Simulation summary

| crystal | space group | theory | result |
|---|---|---|---|
| GaIn₄Ag | No. 140 | r2SCAN | electron occupation of the 4s subshell per gallium atom 1.2; occupied Ga 4s band center relative to the Fermi level -6.11 eV; electron occupation of the 4p subshell per gallium atom 2.2; occupied Ga 4p band center relative to the Fermi level -3.98 eV |
| GaZnPt₂ | No. 123 | r2SCAN | electron occupation of the 5d subshell per platinum atom 9.1; occupied Pt 5d band center relative to the Fermi level -4.05 eV; electron occupation of the 3d subshell per zinc atom 10; occupied Zn 3d band center relative to the Fermi level -7.97 eV; electron occupation of the 4s subshell per gallium atom 1.3; occupied Ga 4s band center relative to the Fermi level -7.93 eV |
| HgCaBaSb₂ | No. 36 | r²SCAN+rVV10 | electron occupation of the 5p subshell per antimony atom 4.7; occupied Sb 5p band centre relative to the VBM -1.99 eV |
| Ag₂K₃RbSb₂ | No. 6 | r²SCAN+rVV10 | electron occupation of the 5s subshell per antimony atom 1.7; occupied Sb 5s band centre relative to the VBM -8.15 eV; electron occupation of the 5p subshell per antimony atom 4.5; occupied Sb 5p band centre relative to the VBM -0.89 eV |
| Ti4N5 | I4/m | r2SCAN | electron occupation of the 3d subshell per titanium atom 2.2; occupied Ti 3d band center relative to the Fermi level -4.21 eV; electron occupation of the 2p subshell per nitrogen atom 4.1; occupied N 2p band center relative to the Fermi level -4.22 eV |
| Ni₃LaSi₂ | No. 194 | r2SCAN | electron occupation of the 3p subshell per silicon atom 3.1; occupied Si 3p band center relative to the Fermi level -3.57 eV |
| PtB | No. 2 | r2SCAN | electron occupation of the 5d subshell per platinum atom 8.7; occupied Pt 5d band center relative to the Fermi level -4.66 eV; electron occupation of the 2p subshell per boron atom 2.4; occupied B 2p band center relative to the Fermi level -5.29 eV |
| IrCrTe₄ | No. 12 | r²SCAN+rVV10 | electron occupation of the 5p subshell per tellurium atom 4.2; occupied Te 5p band center relative to the Fermi level -3.05 eV |